formula, case, functional, remark, ¹⁷O NMR quadrupolar coupling parameter C_Q [MHz]
a-InGaZnO₄ cooled at a rate of 3 × 10¹² K/s, "O atom (bonded to 2 In and 1 Ga; 2.72 Å from the defect) at an O vacancy (charge 0; the missing O was bonded to 1 Ga and 2 Zn; nearest metals Ga at 1.4 Å, Zn at 1.8 Å, Zn at 1.9 Å, Ga at 2.9 Å and Ga at 3.0 Å)", LAK on r²SCAN geometries, such values missed their lab check; a learned potential made the glass, 3.96